DFT results

NbSi2Zr (Pmc21) / PET-OMat-S (machine-learned potential) / VRH shear modulus G 102.3 GPa / Hill-averaged Young's modulus 252.8 GPa / highest Γ-point phonon frequency of the simulation cell 420.9 1/cm
TiSi2C3 (P3m1) / PET-OMat-S (machine-learned potential) / softest optical mode frequency at q = 0 (negative if unstable) 67.42 1/cm
Cd2Cl3P3Zr2 (C2/m), +2% uniaxial strain along [001] / PET-OMAD-S+D3(BJ) (machine-learned potential) / total energy per atom referenced to zero strain 2.356 meV atom⁻¹ / longitudinal stress in uniaxial tension (+) or compression (−) 1.676 GPa
S2Se2VW (P-6m2) / revPBE / net magnetization 0.1 μ_B/atom
Hf2ZrTiO8 (P2/m) / HSE06 / computed band gap 3.9 eV
titanium tribromide, two-dimensional (2D) nanosheet, -1.5% uniaxial strain along a shortest lattice vector / r²SCAN / net magnetization 0.2 μ_B/atom
Cr2LaO7Sr2 (I4mm) / PBE+U / largest local magnetic moment (spin contribution) 2.670 Bohr magnetons
Ge2NiPt3Si2 (Pm), -1.2% uniaxial strain along [001] / PBEsol / unit-cell parameter a 5.542 Å / b-axis length 7.218 Å / c-axis lattice parameter 5.919 Å / density ρ 11.86 g/cm3 / nearest-neighbor distance averaged over all atoms 2.399 Å / minimum distance from Si to its nearest neighbors 2.345 Å
AgLaO2 (P63/mmc), at 5 GPa / PW91 / computed band gap 3.0 eV
GeLi2PbTe4 (I-4) / PBE+D3(BJ) / volume 34 Å³/atom
RbLiFBr (R3m) / PBEsol / ΔH_f -2.1 eV/atom
InN2Y (P4/mmm) / PBEsol / ΔH_f -1.1 eV/atom